LDA run on LaOH [R3̄m, rhombohedral], neutral interstitial lithium, 24 atoms per supercell finished: net spin moment of the cell = 0.969 μB, largest spin moment on one atom = 0.037 μB
PBEsol run on Hf2Co12Si7 [P-6], neutral Hf vacancy (18-fold site), 42-atom cell (remark: doubtful: the moment doesn't fit the electron count, so bands are partly filled on this k-mesh) finished: net spin moment of the cell = 1.171 μB, largest spin moment on one atom = 0.141 μB
r2SCAN run on La2Cl5At [Pm], neutral La vacancy (next to 1 At and 8 Cl), 32-atom cell (remark: doubtful) finished: net spin moment of the cell = 3 μB
HSE06 run on MgVGaO4 [Imma], Mn substituting for V, 1 in 4 finished: net spin moment of the cell = 10 μB, largest spin moment on one atom = 3.832 μB